DFT results

Formula; Symmetry; Case; Method; Result
Y3HfNi8; R3m; neutral Y vacancy (next to 3 Hf, 12 Ni and 1 Y), 36-atom cell, from the pure elements; r²SCAN; E_f 0.37 eV
Nd₂CN₂O₂; P3̄m1; -; PBEsol; largest atomic spin magnetic moment 2.876 Bohr magnetons